Simulation summary

Compound  Symmetry  Theory  Frequency of the lowest Γ-point optical mode (negative values denote imaginary frequencies) [cm^-1]
ordered Mg₀.₂Zn₀.₈Se₀.₂Te₀.₈  Imm2  PET-OMat-S (machine-learned potential)  37.25
CoCuAl  F-43m  PET-OMat-S (machine-learned potential)  209.4
TaMoC₂  P6̄m2  MACE-MPA-0 (machine-learned potential)  140.3
Zr₃CN  R3̄  PBEsol  136.9
PtPdZn2  Pmmm  PBEsol  97.20
NiCu₂Al₃  P3̄m1  PBEsol  114.5
V₂CO  R3̄m  LDA  245.6
YScInN₃  I4mm  PBE  92.46
TiCrN₂  P4/mmm  PBEsol  151.1
ZrTi₅N₆  C2/m  MACE-MPA-0 (machine-learned potential)  143.6
Mg₂ZnCl₆  C2/m  PET-OMat-S+D3(BJ) (machine-learned potential)  73.21
Sc₂VN₃  P3̄m1  LDA  178.1
SrZrAl2Ge2  Imm2  PET-OMAD-S (machine-learned potential)  34.77
Sn₃SSe₅  P31m  PET-OMat-S+D3(BJ) (machine-learned potential)  60.52
W₃S₃TeSe₂  Cm  PET-OMAD-S+D3(BJ) (machine-learned potential)  129.5
Zr₃CN₂  P3̄m1  PET-MAD-S 1.6 (machine-learned potential)  129.6